Calculations on WPt5 (space group R32, #155) with DFT (r2SCAN) yield a D(E) averaged from about 0.4 eV below to about 0.4 eV above EF of 0.820 states/eV per atom.

Calculations on a neutral vacant copper site in AgCu2Al4 (space group R-3m, #166) (28-atom host supercell) with r2SCAN+SOC yield a D(E) averaged from about 0.4 eV below to about 0.4 eV above EF of 0.288 states/eV per atom.

Calculations on a (100)-oriented Mg4MnSTe4 surface (space group I-4, #82) (4.9 Å slab) with hybrid DFT (HSE06) yield a theoretical E_gap of 2.18 eV.

With MACE-MPA-0+D3(BJ) (machine-learned potential), we obtain for KHfO3 (space group C2/m, #12) a ΔEf of -2.79 eV per atom.

Calculations on CsCaHCl2 (space group P4/mmm, #123) with PET-MAD-S 1.6 (machine-learned potential) yield a compression modulus of 27 GPa.

Calculations on a neutral vacant potassium site in Cs3KS2 (space group P-4m2, #115) (24-atom host supercell) with r2SCAN+rVV10 yield a net spin magnetic moment per cell of 1 Bohr magnetons and a largest atomic spin magnetic moment of 0.168 Bohr magnetons.

With HSE03, we obtain for the (110) surface of Pd3Te (space group I-4) (14.4 Å film) a theoretical E_gap of 0.00 eV. Measurements on bulk Pd3Te (phase not stated) find a band gap of 0 eV (a metal, no gap).

With HSE03+SOC, we obtain for the (100) surface of CaMgGe (space group Pnma) (18.5 Å film) a theoretical E_gap of 0.30 eV.

Calculations on a neutral vacant silver site in MgPtPdAg (space group Pmmm, #47) (32-atom host supercell) with r2SCAN+D3(BJ) yield a D(E) averaged from about 0.4 eV below to about 0.4 eV above EF of 0.372 states/eV per atom.

With DFT (PBEsol), we obtain for Al substituting for Co in YbCo2 (space group Fd-3m) (1 in 16) (remark: doubtful) a D(E) averaged from about 0.4 eV below to about 0.4 eV above EF of 2.784 states/eV per atom and a net spin magnetic moment per cell of 18.35 Bohr magnetons.

With revTPSS, we obtain for Hg substituting for Au (next to 7 Au and 3 In) in Au7In3 (space group P-3c1) (1 in 42) (remark: doubtful: it includes the strain energy of another functional's geometry) a substitutional energy of 0.47 eV.

With hybrid DFT (HSE06), we obtain for a silicon-on-phosphorus substitution in GaAlPAs (space group P3m1, #156) (1 in every 9 substituted) (remark: doubtful) a net spin magnetic moment per cell of 0.252 Bohr magnetons and a largest atomic spin magnetic moment of 0.021 Bohr magnetons.